First-principles data

| Compound | Space group | Case | Theory | Result | lab value |
|---|---|---|---|---|---|
| rhombohedral InGa4As5 | R3m | uniaxially strained by +1.6% along [1-100], zero transverse strain | PET-OMat-S (machine-learned potential) | strain energy per atom 2.046 meV per atom; uniaxial stress (tension positive) 1.624 GPa | - |
| trigonal tin(IV) oxide | P3221 | - | GGA-PBEsol | me* 0.30 m_0 | SnO2 (P42/mnm): electron mass = 0.3 m_e (density-of-states) |